Calculated properties

In4TeSe2S in Pm / rVV10 / polycrystalline shear modulus in the Voigt-Reuss-Hill approximation 12.59 GPa / E_VRH 32.50 GPa / Poisson's ratio from the Hill-averaged bulk and shear moduli 0.291
tetragonal intermetallic ZrCuGa₅ in P4/mmm / PET-OMat-S (machine-learned potential) / polycrystalline shear modulus in the Voigt-Reuss-Hill approximation 31.01 GPa / E_VRH 83.06 GPa / c11 124.1 GPa / c12 49.61 GPa / c13 73.48 GPa / c33 145.8 GPa
trigonal intermetallic BaMgAu₂Al₂ in P3̄m1 / PET-MAD-S 1.6 (machine-learned potential) / polycrystalline shear modulus in the Voigt-Reuss-Hill approximation 30.68 GPa / E_VRH 79.63 GPa / c11 132.3 GPa / c12 54.38 GPa / c13 31.11 GPa / c33 102.6 GPa
monoclinic BeSiBiSb in Cc / GGA-PBEsol / polycrystalline shear modulus in the Voigt-Reuss-Hill approximation 36.47 GPa / E_VRH 90.07 GPa / highest zone-center phonon frequency of the computed cell 502.2 cm⁻¹ / energy of mixing ΔE_mix (reference states: BeSiSb₂ and BeSiBi₂, both in space group I4̄2d) 0.781 meV/atom / Poisson's ratio from the Hill-averaged bulk and shear moduli 0.235 / isotropic aggregate V_P 4.184 km s⁻¹
hexagonal intermetallic SrIr₃Ga₂ in P6/mmm / rev-vdW-DF2 / polycrystalline shear modulus in the Voigt-Reuss-Hill approximation 75.26 GPa / E_VRH 194.9 GPa / c11 242.4 GPa / c12 90.07 GPa / c13 122.0 GPa / c33 287.0 GPa
tetragonal magnesium yttrium zirconium nitride (MgY₂ZrN₄) in I4̄2m / MACE-MPA-0 (machine-learned potential) / polycrystalline shear modulus in the Voigt-Reuss-Hill approximation 37.58 GPa / E_VRH 101.0 GPa / c11 137.4 GPa / c12 93.15 GPa / c13 91.96 GPa / c33 139.9 GPa
tetragonal potassium nickel bromide (K₂NiBr₅) in I4mm / GGA-PBEsol / polycrystalline shear modulus in the Voigt-Reuss-Hill approximation 4.91 GPa / E_VRH 13.29 GPa / c11 23.78 GPa / c12 13.20 GPa / c13 12.16 GPa / c33 16.61 GPa
orthorhombic Ca₂Cd₂SiGe in Imma / GGA-PBEsol / polycrystalline shear modulus in the Voigt-Reuss-Hill approximation 34.43 GPa / E_VRH 85.57 GPa / highest zone-center phonon frequency of the computed cell 243.1 cm⁻¹ / energy of mixing ΔE_mix (reference states: CaCdGe and CaCdSi, both in space group P4/nmm) 0.263 meV/atom / Poisson's ratio from the Hill-averaged bulk and shear moduli 0.242 / isotropic aggregate V_P 4.529 km s⁻¹
orthorhombic indium gold antimonide (InAuSb₂) in Cmmm / PET-MAD-S 1.6 (machine-learned potential) / polycrystalline shear modulus in the Voigt-Reuss-Hill approximation 11.23 GPa / E_VRH 31.16 GPa / Poisson's ratio from the Hill-averaged bulk and shear moduli 0.387 / isotropic aggregate V_P 2.646 km s⁻¹ / polycrystalline shear wave velocity 1.137 km s⁻¹ / θ_D from elastic constants 128.2 K
tetragonal silver zinc aluminum oxide (AgZn₂AlO₄) in I4̄2m / GGA-PBEsol / polycrystalline shear modulus in the Voigt-Reuss-Hill approximation 28.48 GPa / E_VRH 79.95 GPa / c11 174.6 GPa / c12 138.6 GPa / c13 123.1 GPa
tetragonal TlHBr₂ in I4/mcm / MACE-MPA-0 (machine-learned potential) / polycrystalline shear modulus in the Voigt-Reuss-Hill approximation 6.07 GPa / E_VRH 16.09 GPa / c11 24.47 GPa / c12 17.72 GPa / c13 10.48 GPa / c33 17.58 GPa
CuIn2AsTe2 in I-4m2 / BEEF-vdW / polycrystalline shear modulus in the Voigt-Reuss-Hill approximation 19.45 GPa / E_VRH 50.35 GPa / c11 71.17 GPa / c12 19.06 GPa / c13 32.30 GPa / c33 57.54 GPa
Ta2GeSi3 in Cm / MACE-MPA-0 (machine-learned potential) / polycrystalline shear modulus in the Voigt-Reuss-Hill approximation 107.9 GPa / E_VRH 266.1 GPa / Poisson's ratio from the Hill-averaged bulk and shear moduli 0.233 / isotropic aggregate V_P 5.694 km s⁻¹ / polycrystalline shear wave velocity 3.361 km s⁻¹ / θ_D from elastic constants 449.3 K
hexagonal barium aluminum germanide (Ba₂Al₃Ge) in P6̄m2 / SevenNet-0 (machine-learned potential) / polycrystalline shear modulus in the Voigt-Reuss-Hill approximation 11.54 GPa / E_VRH 30.93 GPa / c11 53.08 GPa / c12 30.99 GPa / c13 21.21 GPa / c33 42.34 GPa
monoclinic Nb₂AsP in Cm / GGA-PBEsol / polycrystalline shear modulus in the Voigt-Reuss-Hill approximation 103.8 GPa / E_VRH 263.1 GPa / Poisson's ratio from the Hill-averaged bulk and shear moduli 0.268 / isotropic aggregate V_P 6.643 km s⁻¹ / polycrystalline shear wave velocity 3.742 km s⁻¹ / θ_D from elastic constants 488.4 K
trigonal lead magnesium sulfide (Pb₂MgS₃) in P3̄m1 / PET-OMat-S (machine-learned potential) / polycrystalline shear modulus in the Voigt-Reuss-Hill approximation 29.53 GPa / E_VRH 75.59 GPa / c11 83.82 GPa / c12 36.08 GPa / c13 44.19 GPa / c33 103.8 GPa
trigonal strontium zinc nitride (SrZn₂N₂) in P3̄m1 / PET-OMAD-S (machine-learned potential) / polycrystalline shear modulus in the Voigt-Reuss-Hill approximation 82.28 GPa / E_VRH 201.0 GPa / c11 222.2 GPa / c12 56.76 GPa / c13 73.86 GPa / c33 231.2 GPa
cubic Sn₆SiO₈ in F4̄3m / MACE-MPA-0 (machine-learned potential) / polycrystalline shear modulus in the Voigt-Reuss-Hill approximation 11.03 GPa / E_VRH 28.86 GPa / c11 32.34 GPa / c12 21.58 GPa / c44 17.76 GPa / Poisson's ratio from the Hill-averaged bulk and shear moduli 0.309
GaAl3P3As in Pmm2 / PET-OMAD-S (machine-learned potential) / polycrystalline shear modulus in the Voigt-Reuss-Hill approximation 41.21 GPa / E_VRH 105.0 GPa / Poisson's ratio from the Hill-averaged bulk and shear moduli 0.275 / empirically estimated Vickers hardness 6.222 GPa / isotropic aggregate V_P 6.484 km s⁻¹ / polycrystalline shear wave velocity 3.614 km s⁻¹
tetragonal magnesium cadmium oxide (Mg₃CdO₄) in P4/nmm / SevenNet-0 (machine-learned potential) / polycrystalline shear modulus in the Voigt-Reuss-Hill approximation 68.16 GPa / E_VRH 178.4 GPa / c11 270.4 GPa / c12 101.9 GPa / c13 110.4 GPa / c33 217.4 GPa
triclinic Sn₃As₂Se₅S in P1 / PET-OMat-S (machine-learned potential) / polycrystalline shear modulus in the Voigt-Reuss-Hill approximation 11.71 GPa / E_VRH 31.16 GPa / highest zone-center phonon frequency of the computed cell 317.6 cm⁻¹ / energy of mixing ΔE_mix (reference states: Sn₃As₂S₆ and Sn₃As₂Se₆, both in space group P3̄) 1.232 meV/atom / Poisson's ratio from the Hill-averaged bulk and shear moduli 0.331 / isotropic aggregate V_P 3.064 km s⁻¹
orthorhombic tungsten vanadium carbide (WV₂C₃) in Amm2 / PET-OMat-S (machine-learned potential) / polycrystalline shear modulus in the Voigt-Reuss-Hill approximation 177.0 GPa / E_VRH 450.8 GPa / Poisson's ratio from the Hill-averaged bulk and shear moduli 0.274 / isotropic aggregate V_P 7.854 km s⁻¹ / polycrystalline shear wave velocity 4.385 km s⁻¹ / θ_D from elastic constants 682.1 K
Ir2Si in Fm-3m / PET-OMAD-S (machine-learned potential) / polycrystalline shear modulus in the Voigt-Reuss-Hill approximation 72.75 GPa / E_VRH 200.1 GPa / c11 458.2 GPa / c12 172.6 GPa / c44 44.66 GPa / Poisson's ratio from the Hill-averaged bulk and shear moduli 0.376
ZrSeTe in F-43m / r²SCAN / polycrystalline shear modulus in the Voigt-Reuss-Hill approximation 19.62 GPa / E_VRH 49.44 GPa / c11 54.74 GPa / c12 24.05 GPa / c44 23.13 GPa / Poisson's ratio from the Hill-averaged bulk and shear moduli 0.260